Computed values

MgCdIn2 (space group #139) | r2SCAN+rVV10 | calculated Eg: 0.00 eV
Lu3CuO6 (1-10) surface (space group #2) | r2SCAN+U | surface energy: 1.02 J m-2
WBSe3 (0001) surface (space group #166) | r2SCAN+rVV10 | surface energy: 0.20 J m-2
La2Th3O9 (space group #119) | HSE | calculated lowest direct bandgap: 4.43 eV | calculated band gap with SOC: 4.33 eV | D_calc: 8.33 g/cm³ | E_compound − E_competing phases: 45 meV/atom